Calculated properties

With PET-OMAD-S (machine-learned potential), we obtain for RuPt2Ni (#123) ([110] axis strained uniaxially by -2.4%) a volume per atom of 13.4 Å³ per atom.